First-principles data

TaN(001)/a-Al2O3/TaN(001) (+4.8 O/nm²), Ta atom (bonded to 1 O at 2.08 Å, 5 N at 2.13 to 2.36 Å and 1 F at 2.18 Å; bonded to the added F; in the electrode's outer plane) at interstitial F (2.0 Å into the amorphous Al2O3 from the electrode's outer plane) in a stack / LAK ΔSCF on r²SCAN geometries (remark: atoms' shifts narrowly missed their lab check; one small model of the interface; the stack has a lower, rebuilt form) / difference of the Ta 4f binding energy from that of gaseous TaF5 (the solid's counted from the Fermi level, and the gas's from the vacuum level): -11.10 eV / core-level Ta 4f binding-energy shift (relative to the mean line inside the electrode without the defect): 0.55 eV